A (110) slab of intermetallic Ta4MoCr (P4/mmm) (4.5 Å film) was studied in PET-OMat-S (machine-learned potential), where its surface energy equals 2.4 J/m².
Within r2SCAN+D3(BJ)+SOC, the (0001) surface of Ca2Pd6Sn (P-3m1) (6.0 Å film) is found to have a surface energy of 1.3 J/m².
Within HSE06, a (110) slab of Te (tellurium) (Pm-3m) (8.9 Å film) (remark: doubtful: it includes the strain energy of another functional's geometry) is found to have a surface energy of 0.3 J/m².
A (101) slab of intermetallic Rh4Pt5Zn (P4/mmm) (8.1 Å film) was studied in HISS (remark: doubtful: it includes the strain energy of another functional's geometry), where its surface energy equals 2.2 J/m².
Within PBEsol, a (100) slab of Zr3Ta2C5 (zirconium tantalum carbide) (C2/m) (4.7 Å film) is found to have a surface energy of 4.5 J/m².
Within HISS, a (100) slab of KNaGdTaO5 (P4/nmm) (11.3 Å film) (remark: doubtful: it includes the strain energy of another functional's geometry) is found to have a surface energy of 0.8 J/m².
Within HSEsol, a (110) slab of intermetallic Pd8AuSn2 (C2/m) (7.8 Å film) (remark: doubtful: it includes the strain energy of another functional's geometry) is found to have a surface energy of 1.6 J/m².
Within r2SCAN+SOC, a (100) slab of CuIn2PSe2 (I-4m2) (4.1 Å film) is found to have a surface energy of 0.4 J/m².
Within MS-PBEl, a (100) slab of intermetallic SrRhSn (P4/nmm) (11.2 Å film) (remark: doubtful: it includes the strain energy of another functional's geometry) is found to have a surface energy of 0.7 J/m².
Within PET-MAD-S 1.6 (machine-learned potential), the (110) surface of Rb4HfTe4 (I-42m) (20.9 Å film) is found to have a surface energy of 0.2 J/m².
A (100) slab of intermetallic U2Ir2In (P4/mbm) (7.6 Å film) was studied in PBEsol, where its surface energy equals 2.0 J/m².
A (110) slab of Ni2CuSb (nickel copper antimonide) (Fm-3m) (10.4 Å film) was studied in LDA (remark: doubtful: it includes the strain energy of another functional's geometry), where its surface energy equals 1.4 J/m².
Within PET-OMat-S (machine-learned potential), a (11-20) slab of intermetallic IrAg2CuAl4 (P3m1) (10.5 Å film) (remark: doubtful: the cells may differ in a second way, such as a distortion that only some of them made, so their differences needn't come from the stated change) is found to have a surface energy of 1.2 J/m².
Within HISS, the (100) surface of IrCo4Al5 (Cmmm) (8.1 Å film) (remark: doubtful: it includes the strain energy of another functional's geometry) is found to have a surface energy of 2.5 J/m².
Within MACE-MPA-0 (machine-learned potential), a (11-20) slab of Co2MoSi3 (cobalt molybdenum silicide) (R3m) (7.6 Å film) is found to have a surface energy of 1.8 J/m².
Within HSE06, a (001) slab of intermetallic Zr6Ru5Pd (Immm) (20.7 Å film) (remark: doubtful: it includes the strain energy of another functional's geometry) is found to have a surface energy of 2.2 J/m².
The (001) surface of CaZnO2 (Pnma) (16.0 Å film) was studied in MACE-MPA-0 (machine-learned potential), where its surface energy equals 1.0 J/m².
A (0001) slab of intermetallic Nb4W3 (R-3m) (6.5 Å film) was studied in HSE06 (remark: doubtful: it includes the strain energy of another functional's geometry), where its surface energy equals 3.7 J/m².
Within PET-OMat-S (machine-learned potential), a (100) slab of CaCoNiSi2 (calcium cobalt nickel silicide) (I-4m2) (5.8 Å film) is found to have a surface energy of 1.4 J/m².
A (001) slab of intermetallic HfTi5In6 (Immm) (6.3 Å film) was studied in HSE12 (remark: doubtful: it includes the strain energy of another functional's geometry), where its surface energy equals 1.6 J/m².
A (010) slab of PbO2 (lead dioxide) (Pnnm) (12.5 Å film) was studied in MACE-MPA-0 (machine-learned potential) (remark: doubtful), where its surface energy equals 0.7 J/m².
The (001) surface of Sr2FeO3 (Immm) (12.4 Å film) was studied in r²SCAN, where its surface energy equals 0.7 J/m².
A (11-20) slab of KBiSeTe (R3m) (4.4 Å film) was studied in PBEsol, where its surface energy equals 0.2 J/m².
A (010) slab of LaY2RhPd2Sn3 (Amm2) (12.9 Å film) was studied in r²SCAN, where its surface energy equals 1.3 J/m².